DFT results

When tetragonal Mg$_2$NF [I4$_1$/amd, No. 141] is calculated with DFT (r2SCAN), the mean phonon frequency ⟨ω⟩ for Mg atoms is 325 cm⁻¹, the mean phonon frequency ⟨ω⟩ for N atoms is 517 cm⁻¹ and the mean phonon frequency ⟨ω⟩ for F atoms is 250 cm⁻¹.